DFT results

| crystal | symmetry | functional | electron mass in the lightest direction [m_e] | electron density of states mass [m_e] | effective density of conduction states at 300 K [per cm³] | hole mass [m_e] | hole mass in the lightest direction [m_e] | hole density of states mass [m_e] |
|---|---|---|---|---|---|---|---|---|
| La5V3O7Se6 | Pmmn, #59 | HSE06 | 8.2 | 4.9 | 2.7e+20 | 12 | 4.8 | 4.2 |
| monoclinic BaIrO3 | C2/m, #12 | HSE06 | 1.6 | 7.0 | 4.7e+20 | 1.7 | 0.59 | 5.3 |